{"compound": "RuHOF3 adsorbed on the Ru (0001) facet", "method": "r²SCAN+rVV10//rev-vdW-DF2", "remark": "the same calculation in rev-vdW-DF2 missed its lab check", "reaction energy to form it from solid ruthenium and gaseous HF, H2O and H2 [eV]": -0.60}
{"compound": "near-interface oxygen vacancy at SiO2/4H-SiC(11-20)", "system": "4.9 Å into the amorphous SiO2 from interface 1, at a site bonded to 2 Si, Fermi level at the VBM of 4H-SiC, against O2 molecules", "method": "HISS", "remark": "one site in one model; not converged with the cell's size; not checked against measurements", "E_form(q = +2) [eV]": 2.30}
{"compound": "AlHI on Al-terminated Al3Ta(110)", "method": "optB88-vdW//rev-vdW-DF2", "remark": "the same calculation in rev-vdW-DF2 missed its lab check", "reaction energy for formation from Al(s) and HI(g) [eV]": -1.79}
{"compound": "N_O in amorphous In-Ga-Zn-O (In:Ga:Zn = 1:1:2)", "system": "at an O site originally bonded to Zn at 1.98 Å, In at 2.11 Å, Zn at 2.13 Å, In at 2.21 Å, Fermi level at the conduction band minimum, against ½N2 and ½O2", "method": "DD-PBE0", "remark": "a learned potential made the glass; not checked against measurements, and a related check on crystals missed; one site in one model", "E_form, charge state +1 [eV]": 5.90, "E_form, charge state -1 [eV]": 3.32}
{"compound": "self-localized holes in the peroxide configuration (q = +2) in an amorphous In-Ga-O network with 3 In to every 1 Ga", "system": "on atoms within a few Å of an O site at the top of the valence band, originally bonded to Ga at 1.81 Å, In at 2.08 Å, In at 2.09 Å, Fermi level at the conduction band minimum, against the perfect film", "method": "HISS", "remark": "a learned potential made the glass; not checked against measurements, and a related check on crystals missed; one site in one model", "E_form, charge state +2 [eV]": 3.41}
{"compound": "an O vacancy in amorphous In-Ga-Zn oxide (In:Ga:Zn = 2:3:1)", "system": "mean over sites, Fermi level at the conduction band minimum, against ½O2", "method": "DD-PBE0", "remark": "a learned potential made the glass; not checked against measurements; some of its traps are shallow in r2SCAN, and may ionise in a larger cell", "E_form, charge state 0 [eV]": 3.53}
{"compound": "CH3CH2CH2 adsorbed on the Mo (110) facet", "method": "RPBE//rev-vdW-DF2", "remark": "the same calculation in rev-vdW-DF2 missed its lab check", "ΔEf [CH4(g)/H2(g) reference] [eV]": 2.10}
{"compound": "O_i in amorphous InGaZnO4 with a low mass density of 5.53 g/cm³", "system": "mean over 3 sites with 1 In + 2 Zn around the defect's anion, Fermi level at the conduction band minimum, against ½O2", "method": "HSE", "remark": "a learned potential made the glass; not checked against measurements, and a related check on crystals missed", "E_form, charge state -2 [eV]": -1.29}